First-principles data

gaseous B(GeH3)Cl2, name: dichloro(germyl)borane
functional: binary-encounter-Bethe (BEB) theory on Hartree-Fock orbitals with an ωB97M-V threshold
remark: not checked against measurements
peak total electron-impact ionisation cross-section: 12.1 Å²
energy of the electron-impact ionisation cross-section maximum: 67 eV

gaseous W(NMe2), name: (dimethylamido)tungsten
functional: binary-encounter-Bethe (BEB) theory on Hartree-Fock orbitals with an ωB97M-V threshold
remark: not checked against measurements; Hartree-Fock's electronic state may differ from DFT's
peak total electron-impact ionisation cross-section: 13.5 Å²
energy of the electron-impact ionisation cross-section maximum: 66 eV

gaseous YI, name: yttrium monoiodide
functional: binary-encounter-Bethe (BEB) theory on Hartree-Fock orbitals with an ωB97M-V threshold
remark: not checked against measurements; Hartree-Fock's electronic state may differ from DFT's
peak total electron-impact ionisation cross-section: 11.9 Å²
energy of the electron-impact ionisation cross-section maximum: 45 eV

gaseous WF6(NMe3), name: hexafluoro(trimethylamine)tungsten
functional: binary-encounter-Bethe (BEB) theory on Hartree-Fock orbitals with an ωB97M-V threshold
remark: not checked against measurements; Hartree-Fock's electronic state may differ from DFT's
peak total electron-impact ionisation cross-section: 17.9 Å²
energy of the electron-impact ionisation cross-section maximum: 105 eV

gaseous Si(NH2), name: amidosilicon
functional: binary-encounter-Bethe (BEB) theory on Hartree-Fock orbitals with an ωB97M-V threshold
remark: not checked against measurements
peak total electron-impact ionisation cross-section: 6.74 Å²
energy of the electron-impact ionisation cross-section maximum: 56 eV

gaseous SnH2(OMe), name: dihydrido(methoxo)tin
functional: binary-encounter-Bethe (BEB) theory on Hartree-Fock orbitals with an ωB97M-V threshold
remark: not checked against measurements
peak total electron-impact ionisation cross-section: 8.97 Å²
energy of the electron-impact ionisation cross-section maximum: 70 eV

gaseous BMe2(NMe3), name: dimethyl(trimethylamine)boron
functional: binary-encounter-Bethe (BEB) theory on Hartree-Fock orbitals with an ωB97M-V threshold
remark: not checked against measurements
peak total electron-impact ionisation cross-section: 19.4 Å²
energy of the electron-impact ionisation cross-section maximum: 71 eV

gaseous AlCl2Br, name: bromodichloroaluminium
functional: binary-encounter-Bethe (BEB) theory on Hartree-Fock orbitals with an ωB97M-V threshold
remark: not checked against measurements
peak total electron-impact ionisation cross-section: 12.1 Å²
energy of the electron-impact ionisation cross-section maximum: 66 eV

gaseous NH2Br, name: bromoamine
functional: binary-encounter-Bethe (BEB) theory on Hartree-Fock orbitals with an ωB97M-V threshold
remark: not checked against measurements
peak total electron-impact ionisation cross-section: 6.57 Å²
energy of the electron-impact ionisation cross-section maximum: 69 eV

gaseous Hf(NMe2)(OH)3, name: (dimethylamido)trihydroxohafnium
functional: binary-encounter-Bethe (BEB) theory on Hartree-Fock orbitals with an ωB97M-V threshold
remark: not checked against measurements; Hartree-Fock's electronic state may differ from DFT's
peak total electron-impact ionisation cross-section: 17.0 Å²
energy of the electron-impact ionisation cross-section maximum: 84 eV

gaseous Hf(NMe2)(OH)2, name: (dimethylamido)dihydroxohafnium
functional: binary-encounter-Bethe (BEB) theory on Hartree-Fock orbitals with an ωB97M-V threshold
remark: not checked against measurements; Hartree-Fock's electronic state may differ from DFT's
peak total electron-impact ionisation cross-section: 16.0 Å²
energy of the electron-impact ionisation cross-section maximum: 78 eV

gaseous SiCl(NH3), name: amminechlorosilicon
functional: binary-encounter-Bethe (BEB) theory on Hartree-Fock orbitals with an ωB97M-V threshold
remark: not checked against measurements
peak total electron-impact ionisation cross-section: 10.8 Å²
energy of the electron-impact ionisation cross-section maximum: 59 eV